First-principles data

Q: What does PBEsol + Landauer transport give for the Σ3 (110) twist grain boundary in bcc W (remark: the same calculation in r2SCAN missed its lab check)?
A: The resistance-area product is 1.33 fΩ m², the mean electron reflection probability is 54.2 % and the areal Landauer conductance is 0.4063 ×10¹⁵ S/m².